Calculated properties

Calculations on an O atom (bonded to 3 In and 1 Zn; 3.86 Å from the defect) at interstitial H (charge +1; as a hydroxyl; nearest metals Zn at 2.4 Å, Zn at 2.5 Å, Ga at 2.6 Å, In at 2.8 Å and Zn at 2.8 Å) in InGaZnO4 quenched into the amorphous state at 270 K ps⁻¹ with r2SCAN (remark: not checked against measurements; a learned potential made the glass; includes a lasting rearrangement of the glass; without the cell's charged background, about 0.2 eV higher per unit of positive charge; with the core hole its sign may differ) yield an initial-state contribution to the O 1s binding energy shift from the average over O atoms in the defect-free film of -0.17 eV and an O 1s binding energy shift in the initial-state approximation, relative to the same atom without the defect of -0.11 eV.